Calculated properties

CaAg₂Ge₂ (space group I4/mmm) was studied in DFT (PBEsol), where its DOS within ~0.2 eV of EF equals 0.292 states/eV per atom.